| Formula | Symmetry | Functional | Result |
|---|---|---|---|
| TaZr8 | I4/mmm | r2SCAN | imaginary part of the interband dielectric function at 3 eV 16; imaginary part of the interband dielectric function at 5 eV 8.0 |
| Bi2PdZr6 | P-62m | r2SCAN | minimum Zr–Pd interatomic distance 2.71 Å; minimum Zr–Bi interatomic distance 3.06 Å |